HISS run on Fr2MgF4 (space group I4/mmm) finished: calculated direct band gap = 8.358 eV
PET-MAD-S 1.6 (machine-learned potential) run on LaPdAuIn (space group R3m) finished: bulk modulus B = 75 GPa